First-principles data

compound  system  functional  remark  Ta 4f7/2 core-level shift with respect to the substrate line [eV]
bare cubic TaN(100), distorted  surface Ta atom (bonded to 5 N, and to O of the adsorbate; 0.1 Å below the adsorbate-free surface's top heavy atom) beside reacted N2O (split into N2 (on Ta) and O (on Ta)), coverage 0.65 per nm²  RPBE ΔSCF on r²SCAN+rVV10 geometries  its lab check passed, but had no case like this; the thin slab distorts; the surface is metastable, as it has a lower form; the slab is probably too thin, so it may be 0.4 eV off; other products may be lower  0.50